* hexagonal gallium(III) nitride, Mo replacing Ga (Mo$_{Ga}$), charge +2, spin 1/2, about Cs symmetry, nucleus: Ga with 4 N at 1.92 to 2.03 Å, 3.27 Å from the atom with the most spin: HSE06 (remark: the isotropic part lacks core polarization) principal value of A(⁶⁹Ga) closest to zero 2.64 MHz, ⁶⁹Ga principal hyperfine coupling constant (second largest in magnitude) 3.95 MHz, gallium-69 hyperfine parameter along the principal axis of strongest coupling 5.12 MHz
* β-gallia, Sb replacing Ga (Sb$_{Ga}$), charge +1, spin 1/2, on the Ga site with 6 O at a mean 2.00 Å, about Cs symmetry, nucleus: Ga with 4 O at 1.82 to 1.89 Å, 3.51 Å from the atom with the most spin, mean of 3 alike: HSE06 (remark: this charge is never the stable one; the isotropic part lacks core polarization) principal value of A(⁶⁹Ga) closest to zero 25.0 MHz, ⁶⁹Ga principal hyperfine coupling constant (second largest in magnitude) 25.4 MHz, gallium-69 hyperfine parameter along the principal axis of strongest coupling 29.1 MHz